thermal ALD of Ru on Ru(10-15) from Ru(Me-amd)2(CO)2, then O2, then H2, doses: 10 Pa for 2 s then 100 Pa for 10 s then 100 Pa for 10 s, with 5 s purges, Me-amd: N,N'-dimethylacetamidinate
functional: a mean-field microkinetic model on RPBE//rev-vdW-DF2 (worse than guessing on published processes)
remark: this model missed its lab check; every site acts as a step edge in the model; the precursor already loosens a ligand as it lands; the model has no sink for the precursor's carbon, so any that stays limits growth; self-limited growth; growth that counts as self-limited may still rise with the dose
net Ru growth per cycle (200 °C): 19 atoms/nm²